First-principles data

Task: estimate the LAK with a full core hole on r²SCAN geometries result for an O atom (neighbours Zn at 1.99 Å (which has 4 O), In at 2.01 Å (5 O), In at 2.18 Å (6 O); 3.32 Å from the defect) at an O vacancy (charge 0; the missing O was bonded to 1 In and 3 Zn; nearest metals Zn at 1.6 Å, In at 1.7 Å, Zn at 1.8 Å, Zn at 2.8 Å and Zn at 3.3 Å) in InGaZnO<sub>4</sub> (amorphous) (1 eV broadening, energies calibrated against the measured ZnO peak) (remark: such values missed their lab check; a learned potential made the glass; includes a lasting rearrangement of the glass).
Answer: O K-edge absorption onset at a cross section of 0.25 Mb 530.72 eV, center of gravity of the O K-edge absorption from 528 to 548 eV 538.30 eV, energy of the 1st of 4 peaks in the oxygen K-edge X-ray absorption spectrum 532.6 eV, photon energy of O K-edge absorption peak 2 of 4 535.1 eV, photon energy at the 3rd of 4 O K-edge absorption maxima 537.4 eV and energy position of peak 4 of 4 in the O K-edge X-ray absorption near-edge structure 539.4 eV

Task: estimate the r²SCAN with half a core hole result for an O atom (neighbours Ga at 1.86 Å (which has 4 O), Zn at 2.03 Å (4 O), Zn at 2.07 Å (4 O), In at 2.30 Å (4 O); 2.62 Å from the defect) at an O vacancy (charge 0; the missing O was bonded to 1 In, 1 Ga and 2 Zn; nearest metals Ga at 1.6 Å, In at 1.7 Å, Zn at 2.4 Å, Zn at 2.5 Å and Zn at 3.5 Å) in amorphous 4:1:1 indium-gallium-zinc oxide (1 eV broadening, energies calibrated against the measured ZnO peak) (remark: such values missed their lab check; a learned potential made the glass).
Answer: O K-edge absorption onset at a cross section of 0.25 Mb 532.17 eV, center of gravity of the O K-edge absorption from 528 to 548 eV 538.70 eV and photon energy at the only peak of the oxygen K-edge X-ray absorption spectrum 535.0 eV

Task: estimate the r²SCAN with a full core hole result for an O atom (neighbours Ga at 1.81 Å (which has 4 O), Ga at 1.88 Å (5 O), Zn at 1.93 Å (5 O)) in amorphous 2:1:2 indium-gallium-zinc oxide (quenched, defect-free, sample ID 3, 1 eV broadening applied, energy calibrant: measured ZnO peak) (remark: such values missed their lab check; a learned potential made the glass).
Answer: O K-edge absorption onset at a cross section of 0.25 Mb 532.66 eV, center of gravity of the O K-edge absorption from 528 to 548 eV 539.25 eV, energy of the 1st of 3 peaks in the oxygen K-edge X-ray absorption spectrum 534.5 eV, photon energy of O K-edge absorption peak 2 of 3 540.0 eV and photon energy at the 3rd of 3 O K-edge absorption maxima 546.1 eV